According to transition-state theory with Eckart tunneling on PW6B95-D3(BJ)//ωB97X-D3(BJ), the gas-phase reaction AlH(CH3)2 + HBr → AlH(CH3)Br + CH4 (remark: the same calculation in ωB97M-V missed its lab check on rates) has a log10 k at 100 °C (high-pressure limit, k in cm³ molecule⁻¹ s⁻¹) of -13.0, a log10 k at 200 °C (high-pressure limit, k in cm³ molecule⁻¹ s⁻¹) of -12.9, a log10 k at 300 °C (high-pressure limit, k in cm³ molecule⁻¹ s⁻¹) of -12.9 and a log10 k at 400 °C (high-pressure limit, k in cm³ molecule⁻¹ s⁻¹) of -12.8. According to r2SCAN+rVV10, a surface N atom (bonded to 3 H and Ga; donating 2 H bonds to N, donating an H bond to O; 0.1 Å below the adsorbate-free surface's top heavy atom) beside reacted hexafluoroacetylacetone (enol) (split into C5HF6O2 (with no bond to the surface) and H (on N)) on GaN(0001) with 0.75 ML NH2 and 0.25 ML NH3 together capping every top Ga atom (surface concentration Γ = 0.95 nm⁻²) (remark: the slab has an unscreened polarization field; other products may be lower) has a distance from N to its nearest bonded H neighbour of 1.02 Å, a maximum N–H bond length of 1.05 Å, a d_N-Ga of 1.97 Å, a min. donated HB length (H···N) of 1.81 Å and a H···A contact length of the donated hydrogen bond (A = O) of 1.70 Å. At the PBEsol level, the band of the bend of CH bonded to two C and Ru (the lower in wavenumber of 2 such; one mode per cell) at the reacting site after the step O-H* + Ru(EtCp)(dmpd) → O-Ru(dmpd)* + EtCpH (dmpd = 2,4-dimethylpentadienyl) on alpha-cristobalite SiO2 (101) surface carrying 4.9 × 10¹⁴ single silanols/cm² (computational cell 1.6 nm² in area) (remark: not checked against measurements; the product may have lower forms) shows an infrared intensity per cell for polarization perpendicular to the surface of 3.4 km/mol. At the ωB97M-V/SMD//B3LYP-D4 level, the third transition state in the aqueous cleavage of the Si-Ge bond of Si(OH)3-GeH3 (a cluster model of SiGe) by acid hydrolysis with H3O⁺ (3 further explicit waters, etchant at 1 mol/L, associative path; at this point: 3 H transfers) shows an IAO charge on the central Si atom of 1.98 e and a leaving Ge atom charge (IAO) of -0.16 e.